CoInAgCu₂ intermetallic (Cmcm)
functional: DFT-r2SCAN
remark: doubtful: the cell and its end members may not have kept one structure
energy of mixing from CoAg2Cu2 and CoIn2Cu2 in the I4/mmm structure: -53.95 meV/atom

Co₂In₃AgCu₄ intermetallic (Amm2)
functional: TM
remark: doubtful: it includes the strain energy of another functional's geometry
energy of mixing from CoAg2Cu2 and CoIn2Cu2 in the I4/mmm structure: -44.81 meV/atom